Simulation summary

1. diamond cubic Si, Fe_i, charge +1, spin 3/2, about C3v symmetry, nucleus: Si with 4 Si at 2.35 to 2.36 Å, 4.53 Å from the atom with the most spin, mean of 3 alike: HSE06 net spin on the atom (in its Voronoi cell) 0.004 electrons, net s spin on the atom (in its PAW sphere) 0.001 electrons, net p spin on the atom (in its PAW sphere) 0.002 electrons